DFT results

[DFT-PBE] A15 vanadium-gallium, +2.25% strain applied along the [001] axis: density = 6.697 g/cm3, average nearest-neighbor distance = 2.431 Å, smallest first-neighbour distance of vanadium = 2.303 Å, maximum distance from V to its first-shell neighbors = 2.996 Å, average strain perpendicular to the loading direction = -0.808 %; vs measured: unstrained V3Ga (Pm-3n): density = 6.64 g/cm³ (x-ray lattice parameters)
[DFT-PBE] ordered Sr₀.₅Ba₀.₅ZrO₃ [Fm-3m] (remark: doubtful): direction-averaged hole mass mh (harmonic mean) = 1.287 m0